formula & space group & theory & remark & highest optical phonon frequency at Γ [cm-1] \\
\hline
AsSc$_6$Sn$_2$ & P$\bar{6}$2m & PBEsol & without LO-TO splitting & 257 \\
Mn5Al2 & R-3m & SevenNet-0 (machine-learned potential) & without LO-TO splitting & 341 \\
InGa2Al3P6 & R3 & PET-MAD-S 1.6+D3(BJ) (machine-learned potential) & without LO-TO splitting & 433 \\
V2CoAuNi8 & P-4m2 & MACE-MPA-0 (machine-learned potential) & without LO-TO splitting & 410 \\
C$_5$H$_5$NO$_3$S & P2$_1$/c & PET-OMat-S+D3(BJ) (machine-learned potential) & without LO-TO splitting & 3203 \\
Cr$_3$Ge$_2$V$_3$ & R32 & PBEsol & without LO-TO splitting & 322 \\
Fe$_3$O$_8$SbZn$_2$ & R$\bar{3}$m & PBEsol & without LO-TO splitting & 624 \\
Ag$_3$NbS$_2$Se$_2$ & Cmm2 & r2SCAN & without LO-TO splitting & 388 \\